According to HSE06 ΔSCF on r2SCAN+rVV10 geometries, a C atom (in C3H9Si; bonded to 3 H and Si; one of 3 alike) of the adsorbed product of the step O-H* + SiMe3(NMe2) → O-SiMe3* + HNMe2 on Si0.5Ge0.5(100) passivated with OH on the Si end and H on the Ge end of every dimer, switching sides from one dimer to the next in the row (surface coverage 0.82 nm⁻²) (remark: not checked against measurements; one random arrangement of the alloy; the product may have lower forms) has a C 1s core-level shift relative to C bonded to 3 H and one Si in gas-phase SiMe3(NMe2) of -0.99 eV. According to transition-state theory on RPBE//r2SCAN+rVV10, the reaction SiH4(g) → SiH3* + H* (dissociative adsorption) at the two atoms of one dimer (bare Si and bare Si) on clean Si(001)-(2×1) surface with one As substituted just below the reaction site (surface supercell of 2.36 nm²) (remark: r2SCAN+rVV10 missed its lab check on barriers; its electronic state is in doubt) has a log10 of the reaction rate per free site in s⁻¹ from the gas at 1 Torr and 400 °C of -0.8, a log10 of the reaction rate per free site in s⁻¹ from the gas at 1 Torr and 600 °C of 0.1, a log10 of the reaction rate per free site in s⁻¹ from the gas at 1 Torr and 800 °C of 0.7 and a log10 of the reaction rate per free site in s⁻¹ from the gas at 1 Torr and 1000 °C of 1.2. According to CCSD(T)//ωB97X-D3(BJ), the gas-phase dissociation SiH3(SH) → SiH3 + SH (remark: not checked against measurements) has a bond dissociation energy D_0 of 3.69 eV. At the ωB97M(2)//PBE0-D3(BJ) level, the gas-phase reaction [ZnMeEt]2 → 2 ZnMeEt (remark: not checked against measurements; the dimer is a loose pair) shows a dissociation enthalpy ΔH at 298 K of 20.8 kJ/mol. At the LAK on r2SCAN geometries level, a Zn atom (bonded to 4 O; 3.41 Å from the defect) at interstitial H (charge -1; as H on metal; nearest metals Ga at 1.6 Å, Zn at 2.0 Å, Ga at 2.7 Å, Ga at 2.8 Å and Zn at 3.0 Å) in amorphous InGaZnO4 (cooled at 3 K/ps) (remark: such values missed their lab check; a learned potential made the glass; usually not the lowest form at this charge; the sign means little, as η is near 1) shows a C_Q (e²qQ/h) of ⁶⁷Zn of -32.5 MHz. According to B3LYP-D4/C-PCM with no outer waters, the aqueous species Zn(C2H2N3)(H2O)5⁺ (octahedral, singlet, ligand bound by 1 ring N; ligand, in any protonation state: 1,2,3-triazole) has a d(O–H) of the most positively charged hydrogen of 0.971 Å, a vibrational zero-point energy of 449.3 kJ/mol and a coordination number of the Zn center of 6. According to PBEsol ΔSCF on r2SCAN+rVV10 geometries, a C atom (in C3H6O; bonded to 3 H and C; C-C 1.51 Å) of reacted acetone (inserted into a surface Si-O bond) on amorphous SiO2 with a surface OH density of 4.1 nm⁻² (surface coverage 0.69 nm⁻²) (remark: not checked against measurements; one small patch, and a learned potential made the glass; the surface is metastable, as it has a lower form; other products may be lower) has a core-level C 1s binding-energy shift (relative to C bonded to 3 H and C in gaseous acetone) of -0.74 eV. According to RPBE + harmonic transition-state theory on rescaled rev-vdW-DF2 geometries and vibrations, H out-diffusion at the Al(111) surface (from the preferred subsurface site in the top 2.15 Å to the preferred adsorption site, at 2.0 H atoms per nm², without tunneling) has a log₁₀ rate constant (s⁻¹) at 200 °C of 12.5, a log₁₀ rate constant (s⁻¹) at 300 °C of 12.7 and a log₁₀ rate constant (s⁻¹) at 400 °C of 12.8.